Simulation summary

With rev-vdW-DF2, we obtain for WSn<sub>2</sub>Se<sub>6</sub> [C2/m] a calculated density of 6.699 g/cc, an average nearest-neighbor distance of 2.617 Å, a unit-cell edge length a of 13.37 Å, a lattice parameter b of 3.703 Å, a c lattice constant of 9.103 Å and a β angle of the conventional unit cell of 99.96 °.